Simulation summary

crystal & system & method & remark & E(TS) − E(adsorbed products) [eV] \\
\hline
Si(110) surface with each topmost Si atom bonded to one H atom & etch step (*Si)Si(OH)3 + HF(g) → *SiH + SiF(OH)3(g) (HF breaking the last Si-Si back bond; once the site has reacted with 2 H2O), periodic slab with a lateral area of 1.25 nm² & HSE06-D3(BJ)//r2SCAN+rVV10 & r2SCAN+rVV10 missed its lab check on barriers; may include the relief of strain in an etched pit & 4.19 \\
Ge(111) surface with each topmost Ge atom bonded to one H atom & etch step (*Ge)SiBr3 + HF(g) + H2O(g) → *GeH + H2O(g) + SiBr3F(g) (HF breaking the last Si-Ge back bond, with H2O as the proton's relay), periodic slab with a lateral area of 1.25 nm² & HSE06-D3(BJ)//r2SCAN+rVV10 & r2SCAN+rVV10 missed its lab check on barriers; a higher saddle may lie on the way; the saddle covers only a later part of the step; the saddle covers only part of the step & 2.02 \\